According to r2SCAN meta-GGA, tetragonal GaAcCaO₄ [I4mm] (with the lattice vectors of SrAcGaO₄) has a static k value of 54.
At the r2SCAN+rVV10 level, cubic RbLiTe [F4̄3m] (remark: doubtful) shows a hole effective mass mh* harmonically averaged over directions of 6.615 m₀.
At the DFT-LDA level, hexagonal Ga₂Mn [P6/mmm] shows a magnetic moment of 0.0 μB/atom.
At the LAK level, cubic IrKRbCsBr₆ [F4̄3m] shows a cell volume per atom of 35 Å³ per atom.
At the vdW-DF-cx level, trigonal ZnSe (zinc selenide) [P3m1] ((0001) in-plane biaxial strain of +3%, no out-of-plane cell relaxation) shows a ΔE vs. the undeformed cell of 16.92 meV per atom and an avg. in-plane stress (+ = tension) of 3.629 GPa.
According to DFT (PBEsol), rhombohedral SnNi₂Sb [R3̄m] (remark: without LO-TO splitting) has a highest phonon wavenumber at q = 0 (without LO–TO splitting) of 175 cm⁻¹.
At the DFT (PBEsol) level, β-Sn [I41/amd] (-1% biaxial strain in the (110) plane) shows a wavenumber of the lowest-lying optical phonon at the Brillouin zone centre (negative if imaginary) of 43.80 cm⁻¹, a total EPC strength λ of 0.722 and an electron MFP at room temperature of 9.734 nm. Measurements on unstrained Sn (I41/amd) find an electron–phonon coupling constant of 0.7 (crystalline state).
According to r2SCAN+D3(BJ), AsPTe3 [Cm] has a wavenumber of the lowest-lying optical phonon at the Brillouin zone centre (negative if imaginary) of 34.35 cm⁻¹.
According to r2SCAN meta-GGA, CdZn3Se4 [Amm2] has a wavenumber of the lowest-lying optical phonon at the Brillouin zone centre (negative if imaginary) of 16.68 cm⁻¹, an orientation-averaged phonon thermal conductivity at room temperature of 3.366 W/(m K) and an isotopically pure lattice thermal conductivity κ_pure at room temperature, averaged over x, y and z of 3.418 W/(m K).
According to r2SCAN meta-GGA, W3SiGe5 [C2] (+1.8% shear strain between [001] and [010]) has an average nearest-neighbour interatomic distance of 2.611 Å, a d_min(Ge–first shell) of 2.600 Å and a maximum distance from Ge to its first-shell neighbors of 2.794 Å.
At the HSE06+D3(BJ) level, trigonal PdO₂ (palladium dioxide) [P3̄m1] shows a calculated band gap of 2.4 eV.
According to PET-MAD-S 1.6+D3(BJ) (machine-learned potential), GaAlN2 [P4/mmm] (+1.5% uniaxial strain along [100]) has an orientation-averaged phonon thermal conductivity at room temperature of 20.45 W/(m K), a lattice contribution to the thermal conductivity normal to the c axis at room temperature of 21.87 W/(m K), a phonon thermal conductivity along the c-axis at room temperature of 17.59 W/(m K) and an isotopically pure lattice thermal conductivity κ_pure at room temperature, averaged over x, y and z of 20.59 W/(m K).
According to r2SCAN meta-GGA, cubic SrBaSi [F4̄3m] has a Hill-averaged shear modulus GH of 14.12 GPa, a Young's modulus E in the Hill approximation of 35.96 GPa, an elastic tensor component C11 of 57.73 GPa, an elastic tensor component C12 of 10.82 GPa and an elastic tensor component C44 of 9.92 GPa.
At the PET-MAD-S 1.6 (machine-learned potential) level, trigonal ordered Cd₀.₂₅Hg₀.₃₇₅Zn₀.₃₇₅Te [P3m1] shows a heat of formation of -0.4 eV atom⁻¹.
At the vdW-DF-cx level, tetragonal Al₄Ru₂Ti₃Sc₃ [I4/mmm] (remark: doubtful: it includes the strain energy of another functional's geometry) shows a heat of formation of -0.5 eV atom⁻¹.
According to DFT-LDA, ThCr2Si2-type SrCo2Si2 [I4/mmm] has a density of states N(E) averaged over approximately EF ± 0.2 eV of 0.513 states/eV per atom.
At the r2SCAN meta-GGA level, monoclinic Cs₂I₂S₅O [Cm] shows a crystallographic density Dx of 3.645 g cm⁻³, an average nearest-neighbour interatomic distance of 2.455 Å, a lattice parameter a of 12.67 Å, a b of 7.522 Å, a cell length c of 8.229 Å and a β angle of the conventional unit cell of 126.1 °.
According to vdW-DF-cx, Zr5CN4 [P-6m2] has a density of states N(E) averaged over approximately EF ± 0.2 eV of 0.642 states/eV per atom.
At the r2SCAN meta-GGA level, ZrMo2O8 [C2/c] (-2% uniaxial strain along [100]) shows a wavenumber of the lowest-lying optical phonon at the Brillouin zone centre (negative if imaginary) of 67.97 cm⁻¹, a one-third of the trace of the high-frequency dielectric tensor of 4.515 and a directionally averaged long-wavelength refractive index of 2.125.
At the DFT (PBEsol) level, cubic Al₄SbBi₃ [P4̄3m] shows a compression modulus of 45 GPa.
At the HSE06 hybrid DFT level, V2Al [Cmcm] (+3% biaxial strain in the (010) plane) shows a density of states N(E) averaged over approximately EF ± 0.2 eV of 0.592 states/eV per atom, a ΔE vs. the undeformed cell of 15.79 meV per atom and an avg. in-plane stress (+ = tension) of 6.088 GPa.
According to r2SCAN meta-GGA, MoPt5 [P-62m] has a density of states N(E) averaged over approximately EF ± 0.2 eV of 1.136 states/eV per atom, a direction-averaged ωp of 3.907 eV, a ħω_p,ab of 4.324 eV, a Drude plasma frequency for light polarized along c of 2.896 eV, a direction-averaged ρλ of 10.10 10⁻¹⁶ Ω m² and a (ρλ)_ab of 8.472 10⁻¹⁶ Ω m².
At the vdW-DF level, cubic MnTa [Pm3̄m] shows a cell volume per atom of 15 Å³ per atom.
According to vdW-DF3-opt2, hcp indium [P6₃/mmc] has a calculated band gap of 0.0 eV. When In (phase not stated) is measured, the band gap is 0 eV (a metal, no gap).